First-principles data

Calculations on the Sm1 Tl3(110) surface in Pm-3m (SmTl-terminated, with 2 Tl beneath and, on the other side, terminated by 2 Tl, with SmTl beneath) with DFT-r2SCAN yield an averaged surface energy E_surf of 0.73 J m⁻² and an isotropic part of the mean tensile surface stress of 1.0 N/m. With DFT-r2SCAN, we obtain for the As2 Ni2 Sr1(001) surface in I4/mmm (Sr-terminated, with As beneath and, on the other side, As-terminated, with 2 Ni beneath) an averaged surface energy E_surf of 0.86 J m⁻² and an isotropic part of the mean tensile surface stress of 0.4 N/m. Calculations on the (101) surface of chalcopyrite ZnSnAs2 in I-42d (ending in half a plane of Zn over As) with r2SCAN+rVV10 yield an averaged surface energy E_surf of 0.93 J m⁻² and an isotropic part of the mean tensile surface stress of 1.2 N/m. With DFT-r2SCAN, we obtain for the (001) surface of MgZn7O8 in Cm (ending in Zn2O2 over Zn2O2 and Zn2O2 and, on the other side, ending in MgZnO2 over Zn2O2) an averaged surface energy E_surf of 1.19 J m⁻², an energy of occupied surface states above the valence band maximum of 0.46 eV and an isotropic part of the mean tensile surface stress of -1.2 N/m. With r2SCAN+rVV10, we obtain for the Cd1 In4 S1 Sb4(10-11) surface in R3m (terminated by a half layer of In, with Sb and In beneath and, on the other side, terminated by a half layer of In, with Sb beneath) an averaged surface energy E_surf of 0.66 J m⁻² and an isotropic part of the mean tensile surface stress of 0.6 N/m. With DFT-r2SCAN, we obtain for the Magnéli phase Ti5O9(010) surface (Ti-terminated, with O beneath and, on the other side, O-terminated, with TiO2 beneath) an averaged surface energy E_surf of 1.21 J m⁻² and an isotropic part of the mean tensile surface stress of 0.2 N/m. Calculations on the (101) surface of ScRh2Ge in I4/mmm (ending in Sc over Rh and, on the other side, ending in Rh over Ge) with DFT-r2SCAN yield an averaged surface energy E_surf of 1.84 J m⁻² and an isotropic part of the mean tensile surface stress of 3.3 N/m. With DFT-r2SCAN, we obtain for the (211) surface of Fe5Al8 in I-43m (ending in FeAl over 2 Al and, on the other side, ending in Fe2Al2 over Al) an averaged surface energy E_surf of 1.76 J m⁻² and an isotropic part of the mean tensile surface stress of 1.9 N/m. With DFT-r2SCAN, we obtain for the Bi3 Nb1 O7(001) surface in C2221 (O-terminated, with O and BiNb beneath and, on the other side, Bi2O3-terminated, with O beneath) an averaged surface energy E_surf of 0.49 J m⁻² and an isotropic part of the mean tensile surface stress of 0.0 N/m. Calculations on the Ir5 Sn7(101) surface in I4mm (terminated by a half layer of Sn, with 2 Sn and Ir beneath and, on the other side, terminated by a half layer of Sn, with Ir beneath) with DFT-r2SCAN yield an averaged surface energy E_surf of 1.25 J m⁻² and an isotropic part of the mean tensile surface stress of 1.0 N/m. Calculations on the (10-1) surface of Ni3Sn(PO4)4 in Pm (ending in half a plane of O over 2 O and O and, on the other side, ending in half a plane of O over NiO) with DFT-r2SCAN yield an averaged surface energy E_surf of 0.85 J m⁻², an energy of occupied surface states above the valence band maximum of 0.22 eV and an isotropic part of the mean tensile surface stress of -1.5 N/m. Calculations on the (110) surface of V6CoGa in Pm-3 (ending in half a plane of CoGa over 2 V) with DFT-r2SCAN yield an averaged surface energy E_surf of 2.99 J m⁻² and an isotropic part of the mean tensile surface stress of 2.8 N/m.